First-principles data

When Mn₂Rh₃Ge (No. 194) is calculated with PET-OMat-S (machine-learned potential) (remark: not the ground state), the bulk modulus is 154 GPa.
We ran EAM (force field) on CuPtAl₁₂ (No. 148) and found that its bulk modulus is 75 GPa.
When ZrCo₇ (No. 225) (on the lattice of ZrIr7) is calculated with PET-OMat-S (machine-learned potential), the bulk modulus is 30 GPa.
When NbMn₂Ga (No. 225) is calculated with r²SCAN, the bulk modulus is 113 GPa.
We ran rVV10 on Sn4H6Cl10Si4 (P-1) and found that its bulk modulus is 8 GPa.
When YAgCuSn (No. 216) is calculated with MACE-MPA-0 (machine-learned potential), the bulk modulus is 79 GPa.
When TiTaIrRu5 (Pmm2) is calculated with PET-OMat-S (machine-learned potential), the bulk modulus is 250 GPa.
We ran SevenNet-l3i5 (machine-learned potential) on Sc₅RhAu₄ (No. 123) and found that its bulk modulus is 112 GPa.
When MgTiNi4 (F-43m) is calculated with GGA-PBEsol, the bulk modulus is 174 GPa.
When Ti3Te (Pm-3n) is calculated with GGA-PBEsol, the bulk modulus is 129 GPa.
When Ag2CaCl4 (C2/m) (on the lattice of Ag2CaBr4) is calculated with r²SCAN, the bulk modulus is 9 GPa.
We ran r2SCAN+D3(BJ) on P₂S₂Se (No. 166) and found that its bulk modulus is 46 GPa.
We ran rev-vdW-DF2 on GaBr₂ (No. 12) and found that its bulk modulus is 13 GPa.
When CdSb₂ (No. 164) is calculated with PET-MAD-S 1.6 (machine-learned potential), the bulk modulus is 42 GPa.
We ran HSE06 on SrCaMgH₆ (No. 156) and found that its bulk modulus is 49 GPa.
When Ru₄Ni₅ (No. 139) is calculated with r²SCAN, the bulk modulus is 266 GPa.
When CaPbHgO₂Cl₂ (No. 8) is calculated with MACE-MPA-0 (machine-learned potential), the bulk modulus is 39 GPa.
When Nb₂MoGe₂ (No. 127) is calculated with r²SCAN, the bulk modulus is 197 GPa.
We ran MACE-MPA-0 (machine-learned potential) on NbPd (No. 10) and found that its bulk modulus is 181 GPa.
When ordered CaAl₁.₅Ga₀.₅Te₄ (No. 5) is calculated with PET-OMAD-S (machine-learned potential) (remark: doubtful: it relaxed to a cell whose proportions differ from the given one's by over 8%), the bulk modulus is 21 GPa.
We ran HSE06 on NaNi₂In₂ (No. 12) (on the lattice of SrNi2In2) and found that its bulk modulus is 35 GPa.
When TiGeO₄ (No. 82) is calculated with HSE06, the bulk modulus is 13 GPa.
When Nb₂V₂B₃ (No. 12) is calculated with GGA-PBEsol, the bulk modulus is 196 GPa.
When NS₂ (No. 2) (at 4.5 GPa) is calculated with HSE06+D3, the bulk modulus is 51 GPa.